First-principles data

Calculations on Al(N(CH3)2)Cp adsorbed on Al-terminated γ-TiAl(110) with rev-vdW-DF2 yield a minimum bond length from adsorbed-species aluminum to surface titanium of 2.61 Å, a minimum Al-Al bond length between adsorbate and surface of 2.69 Å, a minimum bond length from adsorbed-species nitrogen to surface aluminum of 2.03 Å, a d_Al–N of the adsorbed species of 1.99 Å, a d_C–N of the adsorbed species of 1.48 Å and a d_Al–C of the adsorbed species of 2.13 Å. Calculations on Al(CH3)ClI adsorbed on Al-terminated Al3Ti(110) with rev-vdW-DF2 (remark: some starts fell apart, so it may be short-lived) yield a minimum bond length from adsorbed-species aluminum to surface titanium of 2.78 Å, a minimum Al-Al bond length between adsorbate and surface of 2.96 Å, a minimum bond length from adsorbed-species chlorine to surface aluminum of 2.34 Å, a minimum bond length from adsorbed-species iodine to surface aluminum of 2.71 Å, a d_Al–C of the adsorbed species of 1.98 Å and a d_C–H of the adsorbed species of 1.10 Å.